When an ordered monolayer of the alkene C14H25F3 (Si-H* + R-CH=CH2 → Si-CH2CH2R*, R = 12,12,12-trifluorododecyl) on Si(111), with one H on each top Si atom is calculated with BEEF-vdW on rev-vdW-DF2 geometries (remark: not checked against measurements; a small difference, which magnifies errors), the differential reaction energy per molecule from 3.13 to 3.91 molecules/nm² (negative = favorable) is -1.9 eV.
When the gas-phase dissociative electron attachment e⁻ + GeMeCl → GeCl⁻ + CH3 is calculated with r2SCAN-D4//ωB97X-D3(BJ) (remark: not checked against measurements), the minimum energy thermochemically required for the reaction at 0 K is 1.12 eV.
We ran PBEsol on one platinum atom adsorbed on a graphene sheet (remark: the same calculation in r2SCAN+rVV10 missed its lab check on metal adatoms) and found that its E_ad, free-atom reference (negative for exothermic adsorption) is -2.115 eV.
When the reaction HfCl₂(OH)(g) → HfCl(OH)(g) + Cl(g) is calculated with PBE0-D3(BJ)//ωB97X-D3(BJ) (remark: not checked against measurements; the spin-orbit correction may lower a closed shell slightly too much), the bond cleavage energy at 0 K is 5.31 eV.
We ran r2SCAN on an O atom (bonded to 1 In, 2 Ga and 1 Zn; 2.61 Å from the defect) at an O vacancy holding two H (charge 0; as two H on metals; the missing O was bonded to 3 In and 1 Zn; nearest metals Zn at 1.9 Å, In at 2.2 Å, In at 2.2 Å, In at 2.3 Å and Zn at 3.0 Å) in amorphous InGaZnO₄ (a-InGaZnO₄) (remark: such values missed their lab check; a learned potential made the glass) and found that its nuclear quadrupole coupling constant C_Q of ¹⁷O is 1.34 MHz and its asymmetry η_Q of the quadrupole coupling tensor is 0.84.
When Nb–O bond cleavage in NbO(OH)₂-ONbO(OH)₂ (a cluster model of Nb₂O₅) by H₃PO₄ in aqueous solution (3 additional explicit water molecules, 1 M etchant, pathway in which the metal first binds the incoming group) is calculated with PBE0-D3(BJ)/SMD//B3LYP-D4 (remark: this method missed its lab check; rough, as its top isn't a saddle; the metal has fewer neighbors than in many solids, so may react far more easily than its film; the metal may hold too few waters; ωB97M-V's barriers on metals are below measured ones; forms with a further bridge, which can be much lower, were left out), the Gibbs free energy barrier at 25 °C (largest rise from the reactants or any preceding minimum) is 38.9 kJ/mol and the log10 of the per-bond transition state theory rate in s⁻¹ at 25 °C in 1 M etchant is 6.0.
We ran r2SCAN+rVV10 on polar orthorhombic (Pca21) Hf0.5Zr0.5O2 with Si on 6.25% of the cation sites (stress-free, one quasi-random Hf15Zr15Si2O64 cell, single domain, axis 1 the long one and 3 along the polarization as counted from fluorite) (remark: not checked against measurements) and found that its piezoelectric tensor component e33 is -1.78 C/m2, its piezoelectric tensor component e31 is -2.07 C/m2, its piezoelectric tensor component e32 is -1.57 C/m2, its piezoelectric tensor component e15 is -0.41 C/m2 and its piezoelectric tensor component e24 is 0.71 C/m2.
When the gas-phase dissociative electron attachment e⁻ + ZrCpCl2 → ZrCl2⁻ + Cp is calculated with B2GP-PLYP-D3(BJ)//ωB97X-D3(BJ) (remark: not checked against measurements), the minimum energy thermochemically required for the reaction at 0 K is 3.47 eV.
We ran DD-PBE0 on HSE06 geometries on In(Hf) in monoclinic hafnium(IV) oxide (charge 0, spin 1/2, about C1 symmetry, nucleus: O with 3 Hf at 2.16 to 2.25 Å and 1 In at 2.22 Å, 2.62 Å from the atom with the most spin) (remark: a lower, rearranged state exists) and found that its ¹⁷O isotropic hyperfine coupling constant is -1.03 MHz, its b(¹⁷O) in A∥ = a + 2b is -3.91 MHz, its ¹⁷O NQCC is -1.24 MHz and its atomic spin population (Voronoi partitioning) is 0.021 electrons.
We ran HSE06 on r2SCAN geometries on an O atom (bonded to 4 Ga; 2.92 Å from the defect) at interstitial H (charge -1; as H on metal; nearest metals Ga at 1.5 Å, Ga at 2.9 Å, Ga at 2.9 Å, Ga at 3.0 Å and Ga at 3.0 Å) in amorphous Ga₂O₃ (a-Ga₂O₃) (remark: such values missed their lab check; a learned potential made the glass; usually not the lowest form at this charge; includes a lasting rearrangement of the glass) and found that its nuclear quadrupole coupling constant C_Q of ¹⁷O is 3.17 MHz.
When (EtCp)Ir(CO)₂-based thermal ALD growth of Ir on the Ir(111) substrate with O₃ and then H₂ as reactants (doses: 10 Pa for 2 s then 100 Pa for 10 s then 100 Pa for 10 s, with 5 s purges) is calculated with a mean-field microkinetic model on rev-vdW-DF2 (worse than guessing on published processes) (remark: this model missed its lab check; the precursor already loosens a ligand as it lands; the model has no sink for the precursor's carbon, so any that stays limits growth; by-products leave only because the model's crowding weakens their binding; self-limited growth), the net per-cycle Ir growth at 300 °C is 12 atoms/nm² and the net per-cycle Ir growth at 400 °C is 25 atoms/nm².
We ran HSE06 ΔSCF on r2SCAN+rVV10 geometries on a C atom (in a molecule with no bond to the surface; bonded to N and 2 C; C-N 1.36 Å, C-C 1.39 to 1.41 Å) of intact adsorbed benzotriazole on CH₃-functionalized a-SiO₂ with 4.1 Si-CH₃ sites per nm² (θ = 0.69 nm⁻²) (remark: its lab check passed, but had no case like this; one small patch, and a learned potential made the glass) and found that its C 1s core-level binding energy (CLBE, from the surface's pre-adsorption vacuum level, aligned to one measured peak) is 290.54 eV.
When one V atom on defect-free freestanding single-layer 1H-MoSe₂ is calculated with RPBE on r2SCAN+rVV10 geometries (remark: not checked against measurements; the top is a crossing of two electronic states; assumes that the spin changes freely), the E_b for penetration through the sheet, from the most stable site is 1.25 eV.
When the reaction [C4H7O]* + Mo(cht)(CO)3 → [C4H7O]Mo(cht)(CO)2* + CO (Mo(cht)(CO)3 = tricarbonyl(cycloheptatriene)molybdenum) at a full inhibitor layer of butanal (bound by butanal → C4H7O* + ½ H2; 5.6 per nm²), less one molecule per cell, on bare TiN(100) surface (supercell area of 1.78 nm²) is calculated with rev-vdW-DF2//r2SCAN+rVV10 (remark: not checked against measurements; the separated products may be too high), the E(separated products) − E(separated reactants) is 1.97 eV.
We ran r2SCAN+rVV10 on the reaction Hf(NMe2)4 → C8H23HfN4* + H* (by C-H scission; Hf(NMe2)4 = tetrakis(dimethylamido)hafnium) at a full inhibitor layer of butanethiol (bound by BuSH → C4H9S* + ½ H2; 5.4 per nm²), less one molecule per cell, on bare Pt(111) (1.67 nm² cell) (remark: an unconfirmed saddle) and found that its Bader net atomic charge of the reacting C at the saddle point is 0.52 e and its Bader net atomic charge of the reacting H at the saddle point is -0.03 e.
When a C atom (bonded to 3 H and C) of intact adsorbed EtSH on Ru(0001) with a quarter monolayer of atomic oxygen adsorbed at hcp hollows in a (2×2) arrangement (θ = 0.99 nm⁻²) is calculated with r2SCAN+rVV10, the r(C-H) is 1.09 Å, the r(C-C) is 1.51 Å and the height relative to the topmost heavy atom of the surface before adsorption is 2.6 Å.
When an isolated Cu adatom on H-terminated Ge(100)-(2×1) (one H per dimer atom) is calculated with transition-state theory on r2SCAN+rVV10 (remark: this method missed its lab check on barriers; the adatom is metastable, as it's lower once it enters or rearranges the surface; the prefactor is assumed, and may be tenfold off), the k_hop per path along the easiest direction (T = 25 °C) is 9.5e+09 s⁻¹ and the k_hop per path along the easiest direction (T = 100 °C) is 2.7e+10 s⁻¹.
When Zr₅SiSb₃ [#193] (r2SCAN-relaxed structure) is calculated with PBEsol + Boltzmann transport with a constant mean free path (remark: the same calculation in r2SCAN missed its lab check), the weak-field ordinary Hall coefficient at 295 K with the magnetic field along the a axis is -19.3 ×10⁻¹⁰ m³/C, the ordinary Hall resistivity per unit field ρ_H/B at 295 K for weak B along c (negative for electron-like conduction) is -1.78 ×10⁻¹⁰ m³/C and the direction-averaged ordinary low-field Hall coefficient R_H at 295 K (negative for electrons) is -13.4 ×10⁻¹⁰ m³/C.
We ran transition-state theory on optB88-vdW//r2SCAN+rVV10 on tetrakis(dimethylamido)hafnium adsorbed on a full inhibitor layer of benzotriazole (bound by benzotriazole → C6H4N3* + ½ H2; 4.7 per nm²), less one molecule per cell, on clean Cu(111) (supercell area of 1.48 nm²) (remark: not checked against measurements; with estimated vibrations) and found that its log10[k_des,mol (s⁻¹)] at 150 °C is 9.8, its log10[k_des,mol (s⁻¹)] at 250 °C is 11.6 and its log10[k_des,mol (s⁻¹)] at 350 °C is 12.8.
We ran r2SCAN+rVV10 on monolayer MoS₂ with 5.7 S atoms per nm² each replaced by 2 O (cell area 1.40 nm²) (remark: a rebuilt layer, which a real surface needn't reach) and found that its E_v of the slab relative to E_vac is -7.18 eV and its absolute conduction band edge energy of the slab (vacuum scale) is -6.41 eV.
When an H atom (neighbours Zn at 1.75 Å (which has 3 O), In at 1.90 Å (4 O), Zn at 1.98 Å (3 O); nearest O at 2.57 and 2.78 Å) at an O vacancy holding two H (charge +2; as one H on metal and a hydroxyl; the missing O was bonded to 1 In and 3 Zn; nearest metals Zn at 2.0 Å, Zn at 2.0 Å, In at 2.1 Å, Zn at 2.4 Å and Zn at 3.6 Å) in a-InGaZnO (In:Ga:Zn = 1:1:2) is calculated with HSE06 on r2SCAN geometries (remark: such values missed their lab check, which had only other elements; a learned potential made the glass), the ²H C_Q is 0.042 MHz and the asymmetry η_Q of the quadrupole coupling tensor is 0.74.
We ran ωB97M-V/SMD//B3LYP-D4 with no outer waters on the aqueous species HfCl₃(OH)₂(H₂O)⁻ (octahedrally coordinated, singlet spin state) and found that its IAO net charge q(Hf) is 1.40 e, its ⟨q_IAO⟩ of the Cl ligands is -0.57 e, its IAO charge per coordinated OH group (avg.) is -0.44 e, its intrinsic atomic orbital (IAO) charge of the aqua ligand is 0.18 e and its IAO charge on the most positive H is 0.439 e.
We ran PW6B95-D3(BJ)//ωB97X-D3(BJ) on the gas-phase reaction MoCl5 + cyclo[NHSiH2NHSiH2] → Mo(NHSiH2NHSiH2Cl)Cl4 (second reactant: a molecular model of a silazane ring of two Si; surface modeled: silicon nitride) (remark: not checked against measurements; a structure keeps a stray imaginary mode) and found that its enthalpy change from reactants to products at 298 K is -155.0 kJ/mol.
When a surface Mo atom (bonded to 2 O and 10 Mo, and to Ru of the adsorbate; 1.1 Å below the adsorbate-free surface's top heavy atom) beside intact adsorbed (benzene)(1,3-cyclohexadiene)ruthenium on (110) surface of molybdenum with a 2×1 superstructure of oxygen in threefold hollows at half-monolayer coverage (θ = 0.89 nm⁻²) is calculated with r2SCAN on r2SCAN+rVV10 geometries (remark: partly dissociated, with a bond stretched by over 18%; at best metastable, as a reacted form is lower), the ground-state Bader charge of Mo is 0.53 e and the Bader charge of Mo with the core hole (hole charge included) is 0.06 e.
When an O atom (bonded to 2 Ga and 1 Zn; 3.70 Å from the defect) at interstitial H (charge -1; as a hydroxyl; nearest metals Zn at 2.3 Å, Ga at 2.5 Å, Zn at 2.6 Å, In at 2.8 Å and Zn at 2.9 Å) in a-InGaZnO (In:Ga:Zn = 4:2:3) is calculated with HSE06 on r2SCAN geometries (remark: such values missed their lab check; a learned potential made the glass; it may ionize in a larger cell; metals trap two of the electrons, and in HSE06 such forms are almost never as stable as charge +1; includes a lasting rearrangement of the glass), the nuclear quadrupole coupling constant C_Q of ¹⁷O is 5.21 MHz.
When the gas-phase ion-pair formation e⁻ + VMe4 → VMe3⁺ (rearranged) + CH3⁻ + e⁻ is calculated with PBE0-D3(BJ)//ωB97X-D3(BJ) (remark: not checked against measurements), the minimum energy thermochemically required for the reaction at 0 K is 8.73 eV.
When a parallel bilayer of SnSe2 on ZrSe2 midway between AbC AbC and AbC BcA stacking (stacking order: bottom → top, anions: uppercase, in-plane lattices: strained to match) is calculated with rev-vdW-DF2 (remark: not checked against measurements; sensitive to the choice of valence shells), the total energy referenced to the AbC AbC stacking order is 27.11 meV per unit cell and the vertical distance between the nearest atomic planes of adjacent layers is 3.121 Å.
When the gas-phase reaction [Sn(NEt2)2]2 → 2 Sn(NEt2)2 is calculated with a collision-limit estimate on ωB97M-V//PBE0-D3(BJ) (remark: not checked against measurements), the log10 of an upper bound on the high-pressure rate constant in s⁻¹ at 200 °C is 6.0, the log10 of an upper bound on the high-pressure rate constant in s⁻¹ at 300 °C is 8.6 and the log10 of an upper bound on the high-pressure rate constant in s⁻¹ at 400 °C is 10.3.
When the gas-phase dissociative ionization e⁻ + ZrCl3(OSiMe3) → ZrCl2(OSiMe3)⁺ (rearranged) + Cl + 2 e⁻ is calculated with r2SCAN-D4//ωB97X-D3(BJ) (remark: not checked against measurements), the minimum energy thermochemically required for the reaction at 0 K is 11.66 eV.
We ran ωB97M-V/C-PCM//B3LYP-D4 on Si–N bond cleavage by F⁻ in the silicon nitride cluster model SiH(OH)₂-NHSiH₃ in aqueous solution (explicit solvation by 3 further H2O, 1 mol dm⁻³ etchant, associative mechanism as an alternative to the lowest route found) (remark: this method missed its lab check; ωB97M-V's Si-N barriers are far below those from measured etch rates) and found that its Gibbs free energy barrier at 25 °C (largest rise from the reactants or any preceding minimum) is 68.6 kJ/mol.
When gaseous AsH2(SiMe3) (name: (trimethylsilyl)arsine) is calculated with r2SCAN-D4//ωB97X-D3(BJ) (remark: not checked against measurements), the vertical IE is 8.78 eV and the first adiabatic ionization energy is 8.07 eV.
When Oᵢ in bixbyite diindium trioxide [#206] (charge 0, atom: O with 1 O at 1.50 Å and 3 In at 2.13 to 2.23 Å, bonded to the defect's own O) is calculated with r2SCAN, the ground-state Bader charge of O is -0.74 e and the shift in the QTAIM atomic charge of O from its value in the defect-free crystal is 0.55 e.